Simulation summary

We ran PBEsol on a neutral In vacancy defect (Vac_In) (site 8 of 8) in a sheet of ordered InSe0.75S0.25 (32-atom cell) (remark: doubtful) and found that its IP is 5.7 eV.

We ran rMS-RPBEl on an atomically thin sheet of monoclinic TeAsI (P21/m) (4 layers) and found that its IP is 5.3 eV.

We ran HSE06 on a (010) slab of monoclinic Cd3O2S (Cc) (5.7 Å film) and found that its IP is 6.7 eV.

When a sheet of TiP2S6 (R3) (2 layers) is calculated with HSEsol, the IP is 7.0 eV.

When a (001) slab of tetragonal ordered Ge0.6Si0.4 (I41/amd) (20.9 Å film, hydrogen-capped) is calculated with r2SCAN, the IP is 4.7 eV.

When an atomically thin sheet of trigonal InGeTe3 (P-31m) (4 layers) is calculated with HSE06+D3(BJ), the IP is 5.6 eV.

When the (11-20) surface of Hf2N2Se (P63/mmc) (7.2 Å film) is calculated with PBEsol, the IP is 5.8 eV.

We ran r²SCAN+rVV10 on S substituting for O (S_O) in a sheet of NiO2 (1 in 24) (remark: doubtful) and found that its IP is 8.2 eV.

We ran r²SCAN+D3(BJ) on an atomically thin sheet of monoclinic ordered PtS0.75Se1.25 (Cm) (2 layers) (remark: doubtful) and found that its IP is 5.1 eV.

When a (100) slab of tetragonal ZnO (I4/m) (8.2 Å film) is calculated with WC, the IP is 5.6 eV. As measured, ZnO (P63mc) has an ionisation energy of 7.82 eV (photoemission threshold).

When the (110) surface of RbCl2F (P4/mmm) (8.4 Å film) is calculated with PBEsol, the IP is 6.1 eV.

When the (11-20) surface of CsYSnCl6 (P312) (7.2 Å film) is calculated with HSE12s, the IP is 7.4 eV.

We ran HSE06 on a (100) slab of orthorhombic MgCd2S3 (Cmc21) (12.2 Å film) and found that its IP is 7.0 eV.

We ran r²SCAN+D3(BJ)-ATM on a (110) slab of monoclinic La3CuO6 (P2/m) (12.6 Å film) and found that its IP is 5.4 eV.

We ran HISS on an atomically thin sheet of monoclinic ZrSnS4 (C2/m) (1 layer) and found that its IP is 7.7 eV.

We ran r2SCAN on a (100) slab of orthorhombic CdSeO4 (Pmn21) (6.6 Å film) and found that its IP is 8.2 eV.

We ran HISS on a (100) slab of tetragonal InGa4P2As3 (I-4m2) (4.0 Å film) and found that its IP is 5.9 eV.

We ran rVV10 on an atomically thin sheet of monoclinic HfPt3S8 (C2/m) (2 layers) and found that its IP is 6.1 eV.

We ran LDA on a (010) slab of monoclinic Bi2Te2Se (P21/m) (4.3 Å film) and found that its IP is 5.5 eV.

When a (010) slab of monoclinic Ca2ScSbO6 (P21/c) (8.5 Å film) is calculated with r²SCAN+D3(BJ)-ATM, the IP is 6.4 eV.

We ran HSE06 on the (010) surface of Cd2ZnS2Te (Cm) (6.2 Å film) and found that its IP is 6.2 eV.

When a (100) slab of tetragonal Cs2ZnSnTe4 (I-42m) (13.5 Å film) is calculated with r2SCAN, the IP is 5.3 eV.

We ran sX-LDA on a (11-20) slab of trigonal LiCaGaF6 (P312) (7.6 Å film) and found that its IP is 10.6 eV.

When a (101) slab of tetragonal BaIn2Te4 (P4/nbm) (13.6 Å film) is calculated with r2SCAN, the IP is 5.4 eV.